## HgGeS (P3m1)
r2SCAN+rVV10 results
high-frequency edge of the phonon DOS: 386 1/cm
highest LO phonon frequency at Γ: 386 1/cm
phonon band center: 135 1/cm
Debye temperature θD from the average phonon frequency: 260 K
widest phononic band gap: 104 1/cm
zero-point energy (ZPE): 25.2 meV per atom

## Cs3ScSb2 (Ibam)
r2SCAN+rVV10 results
high-frequency edge of the phonon DOS: 251 1/cm

## Ba2LaMoO6 (P21/c)
r2SCAN+U results
high-frequency edge of the phonon DOS: 760 1/cm
phonon band center: 259 1/cm
Debye temperature θD from the average phonon frequency: 497 K
widest phononic band gap: 92 1/cm
zero-point energy (ZPE): 48.2 meV per atom
mass-specific isochoric heat capacity at 298 K: 0.351 kJ/(kg K)

## Pr2Ti2O5S2 (I4/mmm)
r2SCAN results
high-frequency edge of the phonon DOS: 1027 1/cm
highest LO phonon frequency at Γ: 1027 1/cm
phonon band center: 302 1/cm
Debye temperature θD from the average phonon frequency: 579 K
widest phononic band gap: 103 1/cm
zero-point energy (ZPE): 56.2 meV per atom

## alpha-ZnMoO4
r2SCAN results
high-frequency edge of the phonon DOS: 1004 1/cm
highest LO phonon frequency at Γ: 1004 1/cm
phonon band center: 369 1/cm
Debye temperature θD from the average phonon frequency: 707 K
widest phononic band gap: 250 1/cm
zero-point energy (ZPE): 68.6 meV per atom

## Ba3HfF10 (Cmcm)
r2SCAN results
high-frequency edge of the phonon DOS: 548 1/cm
highest LO phonon frequency at Γ: 548 1/cm
phonon band center: 228 1/cm
Debye temperature θD from the average phonon frequency: 438 K
widest phononic band gap: 19 1/cm
zero-point energy (ZPE): 42.4 meV per atom

## CaInBr3 (Cmcm)
r2SCAN+rVV10 results
high-frequency edge of the phonon DOS: 248 1/cm
highest LO phonon frequency at Γ: 248 1/cm
phonon band center: 97 1/cm
Debye temperature θD from the average phonon frequency: 185 K
widest phononic band gap: 24 1/cm
zero-point energy (ZPE): 18.0 meV per atom

## Mg4SnGe (R-3m)
r2SCAN results
remark: may be too low, without LO-TO splitting
high-frequency edge of the phonon DOS: 317 1/cm

## K2Pd(SO4)2 (P-1)
r2SCAN results
high-frequency edge of the phonon DOS: 1275 1/cm
highest LO phonon frequency at Γ: 1273 1/cm
phonon band center: 448 1/cm
Debye temperature θD from the average phonon frequency: 860 K
widest phononic band gap: 231 1/cm
zero-point energy (ZPE): 83.3 meV per atom

## BiAs2S4 (P1)
r2SCAN+rVV10 results
high-frequency edge of the phonon DOS: 397 1/cm
highest LO phonon frequency at Γ: 397 1/cm
phonon band center: 179 1/cm
Debye temperature θD from the average phonon frequency: 343 K
widest phononic band gap: 13 1/cm
zero-point energy (ZPE): 33.2 meV per atom

## ErMoO4Cl (C2/m)
r2SCAN results
high-frequency edge of the phonon DOS: 1006 1/cm
highest LO phonon frequency at Γ: 1005 1/cm
phonon band center: 334 1/cm
Debye temperature θD from the average phonon frequency: 641 K
widest phononic band gap: 341 1/cm
zero-point energy (ZPE): 62.1 meV per atom

## Mo2FeB2 (P4/mbm)
r2SCAN results
high-frequency edge of the phonon DOS: 745 1/cm
phonon band center: 358 1/cm
Debye temperature θD from the average phonon frequency: 687 K
widest phononic band gap: 157 1/cm
zero-point energy (ZPE): 66.6 meV per atom
mass-specific isochoric heat capacity at 298 K: 0.356 kJ/(kg K)

## orthorhombic antiperovskite Sr3SiO
r2SCAN+rVV10 results
high-frequency edge of the phonon DOS: 374 1/cm
phonon band center: 168 1/cm
Debye temperature θD from the average phonon frequency: 322 K
widest phononic band gap: 35 1/cm
zero-point energy (ZPE): 31.3 meV per atom
mass-specific isochoric heat capacity at 298 K: 0.380 kJ/(kg K)

## Sr2CuO2Br2 (I4/mmm)
r2SCAN+rVV10 results
high-frequency edge of the phonon DOS: 539 1/cm
highest LO phonon frequency at Γ: 538 1/cm
phonon band center: 200 1/cm
Debye temperature θD from the average phonon frequency: 384 K
widest phononic band gap: 0 1/cm
zero-point energy (ZPE): 37.2 meV per atom

## Al2SbP (I-42d)
r2SCAN+rVV10 results
high-frequency edge of the phonon DOS: 452 1/cm
highest LO phonon frequency at Γ: 452 1/cm
phonon band center: 251 1/cm
Debye temperature θD from the average phonon frequency: 482 K
widest phononic band gap: 33 1/cm
zero-point energy (ZPE): 46.7 meV per atom

## Sr11In7 (Fm-3m)
r2SCAN results
high-frequency edge of the phonon DOS: 167 1/cm
phonon band center: 80 1/cm
Debye temperature θD from the average phonon frequency: 154 K
widest phononic band gap: 21 1/cm
zero-point energy (ZPE): 15.0 meV per atom
mass-specific isochoric heat capacity at 298 K: 0.250 kJ/(kg K)

## CaScIrO6 (P-31c)
r2SCAN results
remark: may be too low, without LO-TO splitting
high-frequency edge of the phonon DOS: 735 1/cm

## ZnMnTi(PO4)3 (Cc)
r2SCAN+U results
high-frequency edge of the phonon DOS: 1262 1/cm
highest LO phonon frequency at Γ: 1262 1/cm
phonon band center: 486 1/cm
Debye temperature θD from the average phonon frequency: 932 K
widest phononic band gap: 217 1/cm
zero-point energy (ZPE): 90.4 meV per atom

## BaAl2Cl8 (P2/c)
r2SCAN+rVV10 results
high-frequency edge of the phonon DOS: 537 1/cm
highest LO phonon frequency at Γ: 537 1/cm
phonon band center: 194 1/cm
Debye temperature θD from the average phonon frequency: 373 K
widest phononic band gap: 132 1/cm
zero-point energy (ZPE): 36.2 meV per atom

## LiCu2SbS4 (I-42m)
r2SCAN results
high-frequency edge of the phonon DOS: 395 1/cm
highest LO phonon frequency at Γ: 392 1/cm
phonon band center: 208 1/cm
Debye temperature θD from the average phonon frequency: 399 K
widest phononic band gap: 24 1/cm
zero-point energy (ZPE): 38.7 meV per atom

## MgGa2Te4 (I-4)
r2SCAN+rVV10 results
high-frequency edge of the phonon DOS: 272 1/cm
highest LO phonon frequency at Γ: 272 1/cm
phonon band center: 137 1/cm
Debye temperature θD from the average phonon frequency: 264 K
widest phononic band gap: 32 1/cm
zero-point energy (ZPE): 25.6 meV per atom

## Ag2S (Cmcm)
r2SCAN results
high-frequency edge of the phonon DOS: 310 1/cm
highest LO phonon frequency at Γ: 302 1/cm
phonon band center: 124 1/cm
Debye temperature θD from the average phonon frequency: 239 K
widest phononic band gap: 88 1/cm
zero-point energy (ZPE): 23.2 meV per atom
experiment: Ag2S (α, monoclinic, P21/c): Debye temperature 70 K

## Pr3UO6Cl3 (P63/m)
r2SCAN results
high-frequency edge of the phonon DOS: 709 1/cm
phonon band center: 261 1/cm
Debye temperature θD from the average phonon frequency: 501 K
widest phononic band gap: 90 1/cm
zero-point energy (ZPE): 48.5 meV per atom
mass-specific isochoric heat capacity at 298 K: 0.320 kJ/(kg K)

## Sr6Mg23 (Fm-3m)
r2SCAN results
high-frequency edge of the phonon DOS: 272 1/cm
phonon band center: 155 1/cm
Debye temperature θD from the average phonon frequency: 297 K
widest phononic band gap: 10 1/cm
zero-point energy (ZPE): 28.7 meV per atom
mass-specific isochoric heat capacity at 298 K: 0.633 kJ/(kg K)